Simulation summary

* zinc-blende InP, vacancy-H pair (V_In–H_i), charge -2, atom: P with 1 H at 1.42 Å and 3 In at 2.56 Å, 1.4 Å from the defect: DFT (r2SCAN) ground-state Bader charge of P -0.09 e, change in P Bader charge relative to the perfect crystal 0.73 e